[r²SCAN+rVV10] bismuth indium telluride (BiIn2Te3) (Immm), Al(i) center: volume change on inserting one Al atom = 54.4 Å^3, total magnetic moment of the cell with one extra Al atom relative to the pristine cell = 0.00 Bohr magnetons